gaseous HfF4, name: hafnium tetrafluoride by ωB97M-V without VV10//ωB97X-D3(BJ) → μ 0.01 D
AlCl adsorbed on Mo(321), A = 1.11 nm² by rev-vdW-DF2 → work function at an adsorbate density of 3.6 nm⁻² 4.43 eV, mean atoms-in-molecules (Bader) net charge per adsorbate at 3.6 per square nanometre 0.08 e, work function at an adsorbate density of 5.4 nm⁻² 5.26 eV, mean atoms-in-molecules (Bader) net charge per adsorbate at 5.4 per square nanometre 0.18 e
phosphosilicate glass with one P to eight Si (modelled as Si32P4O74), reaction P=O + H2O → P(OH)-OH of one molecule with one P=O bond, at one 1.45 Å bond picked as typical, with the attacked P bonded to O at 1.45, O at 1.57, O at 1.57 and O at 1.58 Å, and the double bond's O to 1 P by transition-state theory on r²SCAN+rVV10 (remark: not checked against measurements; the glass is a bond-switching model; no tunnelling or back reaction) → pre-exponential factor including the ZPE term at 25 °C (log10 of the value in s⁻¹) 14.1, log10(k/s⁻¹) at 400 °C, with the molecule already next to the bond 1.2, log10 of the reaction rate per bond in s⁻¹ at 400 °C, in equilibrium with the gas at 1 bar -3.0, pre-exponential factor including the ZPE term at 400 °C (log10 of the value in s⁻¹) 13.1, log10(k/s⁻¹) at 900 °C, with the molecule already next to the bond 5.9, log10 of the reaction rate per bond in s⁻¹ at 900 °C, in equilibrium with the gas at 1 bar 0.6
Pd16S7 (space group I-43m), r2SCAN structure by r²SCAN + Boltzmann transport with a constant mean free path (remark: not checked against measurements) → [ρ(B) − ρ(0)]/ρ(0) (orbital, B ⊥ J, mean of three axes, Bλ = 100 T nm) 2.8 %, [ρ(B) − ρ(0)]/ρ(0) (orbital, B ⊥ J, mean of three axes, Bλ = 1000 T nm) 65 %, orbital magnetoresistance with field parallel to current (average of three axes, B times mean free path = 100 T nm) 1.8 %, orbital magnetoresistance with field parallel to current (average of three axes, B times mean free path = 1000 T nm) 29 %
reaction 2 BiI3(s) = Bi2I6(g), structure: layered, space group: R-3, formula units per primitive cell: 2 by r²SCAN+rVV10//rev-vdW-DF2 (remark: the same calculation in rev-vdW-DF2 missed its lab check on differences between like compounds) → vibrationless sublimation energy Δ_subE at 0 K 240.9 kJ mol⁻¹, Δ_subH at 298 K 236.1 kJ mol⁻¹
SiO2/4H-SiC(1-100), mean line of the regular Si atoms inside the 4H-SiC in a stack by PBEsol on HSE06 geometries (remark: one small model of the interface; the frozen core made Si's shifts 12% too large in test molecules) → site-to-site standard deviation of the initial-state Si 2p binding energy shift 0.05 eV
MgCl2(10-14), ligand transfer Cl* + HCOOH → HCOO* + HCl, which hands HCOO to a top Mg atom (originally bonded to 5 Cl), 1.56 nm² cell by RPBE//r²SCAN+rVV10 (remark: r2SCAN+rVV10 missed its lab check on barriers; a lower path may exist) → forward activation barrier starting from the adsorbed reactant 0.89 eV, ΔE_TS (relative to the separated reactants) 0.37 eV, reverse barrier from the adsorbed products 0.08 eV, highest overall barrier between any state and a later state, with the desorption step counted 0.89 eV
a free-standing (101) film of 6 cation layers cut from anatase (I41/amd) TiO2, 2×1 cell, bare by r²SCAN on r²SCAN+rVV10 geometries (remark: not checked against measurements) → surface energy per unit area (mean of both faces) 0.68 J/m², abs. face-to-face vacuum-level offset 0.01 eV
quartz (SiO2) (space group P3221, no. 154), vacancy–phosphorus complex (V_Si–P_Si), charge -3, atom: Si with 5 O at 1.63 to 1.83 Å, 1.8 Å from the defect by PBEsol ΔSCF on r²SCAN geometries (remark: such values missed their lab check; an unsure alignment; the frozen core may make Si's shifts 10 to 20% too large) → Si 2p core-level binding energy shift from the defect-free crystal -2.17 eV
indium zinc oxide (amorphous, 5 In per 1 Zn), O atom (bonded to 3 In at 2.03 to 2.08 Å), non-defective cell, melt-quench realization 1 by r²SCAN with semicore states (remark: such values missed their lab check; a learned potential made the glass) → electric quadrupole coupling constant C_Q of the O-17 nucleus 4.88 MHz
a-InGaZnO4 (cooling rate 3 K/ps), H atom (neighbours Zn at 1.64 Å (which has 3 O), In at 2.06 Å (4 O); nearest O at 2.71 and 2.75 Å) at an O vacancy holding one H (charge +1; as H on metal; the missing O was bonded to 1 In, 1 Ga and 2 Zn; nearest metals Zn at 1.8 Å, In at 2.2 Å, Zn at 2.3 Å, Zn at 3.0 Å and Ga at 3.1 Å) by LAK on r²SCAN geometries (remark: such values missed their lab check, which had only other elements; a learned potential made the glass) → nuclear quadrupole coupling constant C_Q of ²H 0.052 MHz, η (EFG) 0.53
monoclinic ZrO2 (space group P21/c), vacancy of O, charge -1, spin 1/2, on the O site with 4 Zr at a mean 2.21 Å, about C1 symmetry, nucleus: Zr with 6 O at 2.11 to 2.22 Å, 3.31 Å from the atom with the most spin by r²SCAN on HSE06 geometries (remark: not checked against measurements) → ⁹¹Zr quadrupole coupling constant C_Q -39.9 MHz
a single Ir adatom on graphene by r²SCAN+rVV10 (remark: this method missed its lab check on metal adatoms) → adsorption energy relative to the free atom (negative = bound) -1.177 eV
(2×1)-reconstructed Si(100) surface with each dimer atom capped by a single Cl, etch step (*Si)2(*SiCl)SiCl + NH3(g) → (*Si)2(*SiCl)Si(NH2) + HCl(g) (NH3 replacing Cl), in-plane cell area of 1.18 nm² by r²SCAN+rVV10 (remark: the saddle covers only a later part of the step; so low a frequency is only rough) → lower bound on the imaginary frequency of the transition state 63 cm⁻¹
Ir(acac)(CO) + HI → IrH(acac)I(CO) (gas-phase oxidative addition), acac: acetylacetonate by ωB97M-V//ωB97X-D3(BJ) (remark: this method missed its lab check on transition metals' reaction enthalpies) → reaction enthalpy ΔH_r (298 K) -236.5 kJ mol⁻¹, molar Gibbs energy change on reaction at 100 °C and a pressure of 1 bar -181.3 kJ mol⁻¹, molar Gibbs energy change on reaction at 200 °C and a pressure of 1 bar -166.1 kJ mol⁻¹, molar Gibbs energy change on reaction at 300 °C and a pressure of 1 bar -150.8 kJ mol⁻¹, molar Gibbs energy change on reaction at 400 °C and a pressure of 1 bar -135.6 kJ mol⁻¹
Si2H6(ads) → SiH3SiH2(ads) + H(ads) on acetylacetonate-covered Ru(0001) (1.9 ligands/nm²), 1.59 nm² cell, acac: acetylacetonate by harmonic transition-state theory on r²SCAN+rVV10//rev-vdW-DF2 (remark: the same calculation in rev-vdW-DF2 missed its lab check on clean surfaces' barriers; an adsorbate has partly split; it may split as it lands) → log10(k_f/s⁻¹) at 200 °C 13.0, log10(k_f/s⁻¹) at 300 °C 13.0, log10(k_f/s⁻¹) at 400 °C 13.1
CHCCH adsorbed on Si-terminated CoSi2(111) by rev-vdW-DF2 → net Bader charge of the adsorbate -1.44 e, ΔWF on adsorption, 1.12 nm² per adsorbate -0.38 eV, ω_max of the adsorbate (harmonic) 3089 cm⁻¹
gas-phase dissociation SiCl2(SMe)⁻ → SiCl2 + SMe⁻ by ωB97M-V//ωB97X-D3(BJ) (remark: not checked against measurements) → dissociation energy at 0 K 2.68 eV
monoclinic (P21/c) ZrO2 with Ti on 12.5% of the cation sites, clamped to the polar phase's (001) plane at -2% biaxial strain, in its own lowest orientation, one quasi-random Zr28Ti4O64 cell by LDA (remark: not checked against measurements) → mean static relative permittivity at constant strain 20.6, out-of-plane static dielectric constant (constant strain, long axis parallel to the film normal, twofold axis perpendicular to it) 16.6, tr(ε_∞)/3 5.60, lowest principal static κ at fixed strain 16.4, middle principal static relative permittivity at fixed strain 22.1, largest principal low-frequency dielectric constant, clamped (fixed strain) 23.2
dissociation of adsorbed SiBr2(CH3)2 into adsorbed SiBr(CH3)2 and Br on W(110) by harmonic transition-state theory on optB88-vdW//rev-vdW-DF2 (remark: the same calculation in rev-vdW-DF2 missed its lab check on barriers; the barrier may be too low, as DFT didn't follow the whole path) → log10(k_f/s⁻¹) at 200 °C 9.2, log10(k_f/s⁻¹) at 300 °C 9.8, log10(k_f/s⁻¹) at 400 °C 10.2, log10 k_b (s⁻¹ per site, unit coverages) at 300 °C 9.4, log10 γ at 300 °C, γ = reaction probability per gas-surface collision 0.0
amorphous indium gallium zinc oxide (In:Ga:Zn = 1:2:1 in atomic ratio) with interstitial hydrogen, q = +1, hydroxyl with O–Ga = 1.83 Å and O–In = 2.18 Å, next O at 1.48 Å from H by r²SCAN (remark: a learned potential made the glass; this method's wavenumbers just missed their lab check) → harmonic vibrational frequency of the O-H stretch 2630 cm⁻¹, O–H distance 1.021 Å, Bader atomic charge of H 0.63 e
ZrO2 (Pca2₁) doped with Ti at 6.25% of the cation sublattice, epitaxially strained to the (001) plane of the polar phase at -3% biaxial strain, in its own lowest-energy orientation, single Zr30Ti2O64 SQS by HSE06 on r²SCAN+rVV10 geometries (remark: not checked against measurements) → highest occupied state relative to that of the polar Pca2_1 film (anion alignment) -0.11 eV, conduction band edge relative to that of the polar Pca21 film, with levels aligned at the anions -0.09 eV
orthorhombic antipolar Hf0.5Zr0.5O2 (space group No. 61, Pbca) containing aluminum on 6.25% of its cation sites and charge-balancing oxygen vacancies on 1.56% of its O sites, epitaxially strained to the (001) plane of the polar phase at -2% biaxial strain, in its own lowest-energy orientation, single Hf15Zr15Al2O63 SQS by r²SCAN+rVV10 → mean net Bader charge of Al 2.59 e, mean net Bader charge of Hf 2.73 e, mean net Bader charge of Zr 2.68 e, mean net Bader charge of O -1.37 e
non-crystalline In–Ga–Zn oxide with [In]:[Ga]:[Zn] = 2:1:2, O atom (bonded to 1 In and 3 Zn; 2.89 Å from the defect) at interstitial H (charge +1; as a hydroxyl; nearest metals In at 2.6 Å, In at 2.7 Å, Zn at 2.7 Å, Zn at 2.8 Å and Zn at 3.0 Å) by r²SCAN (remark: not checked against measurements; a learned potential made the glass; without the cell's charged background, about 0.2 eV higher per unit of positive charge; with the core hole its sign may differ) → initial-state O 1s binding energy relative to the average for oxygen in the defect-free film 0.09 eV, initial-state contribution to the O 1s binding energy shift, referenced to the same atom with no defect present 0.09 eV
atomic H on the Pd(100) surface, 1.6 H atoms/nm², most stable site by rev-vdW-DF2 → H z-coordinate relative to the top atoms of the clean slab (positive towards vacuum) 1.06 Å, d_min(H–Pd) 1.72 Å, Bader net atomic charge Q(H) -0.06 e
HfZrO4 (space group Pc, no. 7), Ag_i diffusion, an ordered alloy, path: the lowest for long-range travel along one line, charge +1 by r²SCAN (remark: a rival form or path lies close; it may have changed its form; not checked against measurements) → activation energy for migration under -2% biaxial strain in the (001) plane 1.597 eV
gas-phase silylation reaction VOCl3 + Si2H6 → VO(SiH3)Cl2 + SiH3Cl by CCSD(T)//ωB97X-D3(BJ) (remark: not checked against measurements; a species has a lower, rearranged form) → reaction enthalpy ΔH_r (298 K) 5.7 kJ mol⁻¹
InN (space group P63mc, no. 186), 90° Shockley partial dislocation on the basal plane, Burgers vector b = 1/3⟨1-100⟩, dislocation line ∥ ⟨11-20⟩, glide plane (0001), most stable core found, periodic dipole array, core–core distance 12 Å by r²SCAN (remark: not checked against measurements; the cell has little or no gap, so it may not be converged) → min. bond angle (N core) 76 degrees, maximum bond angle at the N core 151 degrees
polar orthorhombic (Pca21) ZrO2 with Ca on 3.12% of the cation sites and compensating vacancies on 1.56% of the O sites, (111) film at -2% biaxial strain, one quasi-random Zr31CaO63 cell, single domain, axis 1 the long one and 3 along the polarization as counted from fluorite by r²SCAN (remark: not checked against measurements) → elastic constant C44 84 GPa, elastic constant C55 81 GPa, elastic constant C66 116 GPa
Pb2ZrTiO6 (space group R3m, no. 160), copper on the lead site (Cu_Pb), substitutional site 3a, coordination number 9 with O ligands, mean bond length at the site 2.77 Å by G₀W₀@r²SCAN + r²SCAN relaxation energies (remark: less sure for a partly filled d or f shell; the host's gap is unsure; not converged with the cell's size; not checked against measurements) → ε(+/0) − E_v 1.06 eV
single Cu adatom on one-layer WSe2 by transition-state theory on PBEsol with r²SCAN+rVV10's prefactor (remark: the same calculation in r2SCAN+rVV10 missed its lab check on barriers) → jump rate per path along the easiest diffusion direction at 25 °C 1.8e+08 s⁻¹, jump rate per path along the easiest diffusion direction at 100 °C 1.4e+09 s⁻¹, jump rate per path along the easiest diffusion direction at 250 °C 1.5e+10 s⁻¹, jump rate per path along the easiest diffusion direction at 400 °C 5.4e+10 s⁻¹
RhCl(CO)* → RhCl* + CO* on Rh(111) precovered with 6.0 N atoms/nm², A = 1.01 nm² by rev-vdW-DF2 (remark: the layer has a lower arrangement that the search missed; the barrier may be too high, as the path starts above the reactants' lowest state; the layer rearranges into a higher form than its reference, and a lower one may exist) → d(Rh–C) at the transition state for the bond being cleaved 2.52 Å, transition-state imaginary-mode wavenumber with immobile slab atoms, sign dropped 76 cm⁻¹, net atomic Bader charges summed over the adsorbate in the transition state -0.12 e, zero-point energy correction to the forward activation energy -0.04 eV